Calculated properties

Ti4InGeN2 (P-6m2) by PET-MAD-S 1.6 (machine-learned potential) → mean atomic volume 14 Å^3/atom